Simulation summary

formula & space group & system & method & remark & E$_{vac}$ − E$_F$ [eV] & experimental value \\
\hline
rhombohedral AgCu$_6$ intermetallic & R-3 & (11-20) surface plane, film thickness 10.2 Å & r2SCAN+SOC & - & 4.5 & - \\
omega-titanium & - & (10-11) surface plane, film thickness 6.8 Å & LDA & - & 3.9 & Ti (hcp, P63/mmc): work function = 4.33 eV \\
trigonal magnesium zirconium antimonide MgZrSb$_2$ & P-3m1 & (10-10) surface plane, film thickness 3.5 Å & HSE06 & doubtful: this k-mesh is coarse for a metal & 4.5 & - \\
IrPt$_2$ intermetallic & - & (10-10) thin film, slab thickness ca. 12 Å, Miller indices {211} in the underlying cubic lattice, Ag substitution at the outermost Pt positions & PBEsol & - & 4.9 & - \\
orthorhombic LaYPt$_2$ intermetallic & Amm2 & (010) surface plane, film thickness 7.6 Å & r²SCAN & - & 3.2 & - \\
YTi2Ir2 & I4/mmm & (100) surface, 6.3 Å film & PBEsol & - & 4.0 & - \\
FePtCu & Imm2 & (110) surface, 8.6 Å film & r²SCAN & - & 5.0 & - \\
tetragonal Ag$_4$CuIn intermetallic & P4/mmm & (110) surface plane, film thickness 6.3 Å & PBEsol & - & 4.4 & - \\